Compound  System  Method  Remark  ⁷¹Ga quadrupolar coupling constant C_Q [MHz]
a-InGaZnO4  Ga atom (bonded to 4 O at 1.81 to 1.92 Å), no defects, quench #2  LAK on r2SCAN geometries  such values missed their lab check; a learned potential made the glass  -16.4